Computed values

AgScZrS$_{4}$ (space group Imma, No. 74) by r²SCAN -> mean longitudinal optical phonon energy 36 meV
Ca$_{2}$WN$_{3}$ (space group P$\bar{1}$, No. 2) by r²SCAN -> mean longitudinal optical phonon energy 45 meV
ZrMo$_{2}$O$_{8}$ (space group C2/m, No. 12) by r2SCAN+rVV10 and r2SCAN -> mean longitudinal optical phonon energy 69 meV
antifluorite Li2S (space group Fm-3m) by r²SCAN -> mean longitudinal optical phonon energy 58 meV
Pb$_{3}$SI$_{3}$Br (space group P2$_{1}$/m, No. 11) by r2SCAN+rVV10 and r2SCAN -> mean longitudinal optical phonon energy 15 meV
YAg$_{3}$S$_{3}$ (space group R$\bar{3}$, No. 148) by r²SCAN -> mean longitudinal optical phonon energy 23 meV
LaRhS$_{3}$ (space group Pnma, No. 62) by r²SCAN -> mean longitudinal optical phonon energy 23 meV
Ba$_{2}$MgSe$_{3}$ (space group Pnma, No. 62) by r2SCAN+rVV10 and r2SCAN -> mean longitudinal optical phonon energy 23 meV
ZnGaAlTe4 (space group I-4) by r2SCAN+rVV10 and r2SCAN -> mean longitudinal optical phonon energy 27 meV
SrIn$_{2}$P$_{2}$ (space group P6$_{3}$/mmc, No. 194) by r2SCAN+rVV10 and r2SCAN -> mean longitudinal optical phonon energy 37 meV
Ca$_{3}$Al$_{2}$P$_{4}$ (space group C2/c, No. 15) by r²SCAN -> mean longitudinal optical phonon energy 35 meV
SrNH (space group Pnma, No. 62) by r²SCAN -> mean longitudinal optical phonon energy 51 meV
P$_{2}$TeS$_{6}$ (space group R3, No. 146) by r2SCAN+rVV10 and r2SCAN -> mean longitudinal optical phonon energy 28 meV
Lu$_{2}$WO$_{6}$ (space group P2$_{1}$2$_{1}$2$_{1}$, No. 19) by r²SCAN -> mean longitudinal optical phonon energy 70 meV
CuRhGeS$_{4}$ (space group Imma, No. 74) by r²SCAN -> mean longitudinal optical phonon energy 27 meV
Y$_{2}$HfO$_{5}$ (space group Cmcm, No. 63) by r²SCAN -> mean longitudinal optical phonon energy 76 meV